Q: What does rev-vdW-DF2 give for Mg_4 on hydroxylated m-HfO2(-111) (2.3 terminal and 2.3 bridging OH groups per nm²) (lowest total energy among the structures sampled, no cluster-surface reaction) (remark: the same calculation in r2SCAN+rVV10 missed its lab check)?
A: The binding energy per atom against isolated adatoms (positive if bound) is 0.29 eV, the energy to detach one atom as an isolated adatom is 0.55 eV, the energy per atom relative to the bulk metal is 0.51 eV, the binding energy per atom against free atoms (positive if bound) is 0.86 eV and the energy to split into adsorbed clusters of 2 and 2 atoms is 0.49 eV.

Task: estimate the HSE06 ΔSCF on r2SCAN geometries result for a Sc dopant on a Si site paired with a P dopant on a C site in 4H-CSi (P63mc, #186) (4H polytype, charge 0, on the C site with 4 Si at 1.89 Å and the Si site with 4 C at 1.88 to 1.89 Å, atom: C with 3 Si at 1.82 to 1.84 Å and 1 Sc at 2.08 Å, 2.1 Å from the defect) (remark: such values missed their lab check).
Answer: core-level C 1s binding-energy shift (relative to the same site in the perfect crystal) -1.12 eV and core-level C 1s binding-energy shift (relative to the mean over C's sites in the perfect crystal) -1.14 eV